Calculated properties

According to r2SCAN, the (110) surface of tetrataenite (NiFe) (7.0 Å thick) has a work function of 4.64 eV.